Computed values

A Zn atom (bonded to 4 O at 1.91 to 1.99 Å) in InGaZnO4 with an amorphous structure (defect-free, quenched sample 1) was studied in LAK on r2SCAN geometries (remark: such values missed their lab check; a learned potential made the glass), where its nuclear quadrupole coupling constant C_Q of ⁶⁷Zn equals 22.3 MHz.